First-principles data

| Compound | Space group | System | Method | Remark | Result |
|---|---|---|---|---|---|
| La2PdCu3Ge4 | P-4m2 | - | r2SCAN+SOC | - | mean density of states in a window of roughly ±0.4 eV centred on E_F 0.406 states/eV per atom |
| ZrTiSi2Te2 | P4mm | - | r2SCAN | doubtful: it relaxed to a cell whose proportions differ from the given one's by over 8% | mean density of states in a window of roughly ±0.4 eV centred on E_F 0.264 states/eV per atom; Hill-averaged shear modulus G_H 33.40 GPa; Young's modulus (Voigt–Reuss–Hill average) 79.03 GPa; elastic stiffness constant C11 180.9 GPa; elastic stiffness constant C12 34.84 GPa; elastic stiffness constant C13 14.21 GPa |
| NaBa3Ta2O9 | P-3m1 | neutral oxygen vacancy (VO) (next to 1 Ta), 45-atom cell | v2-sregTM | - | mean density of states in a window of roughly ±0.4 eV centred on E_F 0.514 states/eV per atom |
| HfZrSe2Te2 | P-3m1 | - | LDA | - | mean density of states in a window of roughly ±0.4 eV centred on E_F 0.241 states/eV per atom |
| MgRhGa | P31m | - | OFR2 | - | mean density of states in a window of roughly ±0.4 eV centred on E_F 0.401 states/eV per atom |
| Nb2GaN | P63/mmc | - | PBEsol | - | mean density of states in a window of roughly ±0.4 eV centred on E_F 0.480 states/eV per atom |
| TaMo2ReSe8 | Pmm2 | neutral molybdenum vacancy (VMo) (site 1 of 2), 24-atom cell | rVV10 | - | mean density of states in a window of roughly ±0.4 eV centred on E_F 0.471 states/eV per atom; maximum local spin moment 0.000 μ_B |
| Nb2C | P-3m1 | Al substituting for Nb, 1 in 18 | LDA | - | mean density of states in a window of roughly ±0.4 eV centred on E_F 0.516 states/eV per atom |
| CaMgGa2 | P4/mmm | - | r2SCAN | - | mean density of states in a window of roughly ±0.4 eV centred on E_F 0.298 states/eV per atom |
| Sc4PdAu2Ga | R-3m | In substituting for Ga, 1 in 4 | r2SCAN+SOC | - | mean density of states in a window of roughly ±0.4 eV centred on E_F 0.639 states/eV per atom |
| MgHfCuZn | F-43m | neutral magnesium vacancy (VMg), 32-atom cell | r2SCAN | - | mean density of states in a window of roughly ±0.4 eV centred on E_F 0.359 states/eV per atom |
| LaPt2Al3 | P6/mmm | neutral platinum vacancy (VPt), 36-atom cell | PBEsol | - | mean density of states in a window of roughly ±0.4 eV centred on E_F 0.517 states/eV per atom |
| hexagonal Sb2Te | P-3m1 | iodine dopant on a tellurium site (ITe) (6-fold site), 1 in 12 | rVV10 | - | mean density of states in a window of roughly ±0.4 eV centred on E_F 0.357 states/eV per atom |
| YRuIn3 | Pm-3m | neutral Ru-on-In antisite (14-fold site), 30-atom cell | PBEsol | - | mean density of states in a window of roughly ±0.4 eV centred on E_F 0.628 states/eV per atom |
| LaYSbTe | R3m | - | PBEsol | - | mean density of states in a window of roughly ±0.4 eV centred on E_F 0.442 states/eV per atom |
| Sr2Pd4GeAs3 | C222 | La substituting for Sr, 1 in 6 | HSE12 | - | mean density of states in a window of roughly ±0.4 eV centred on E_F 0.373 states/eV per atom |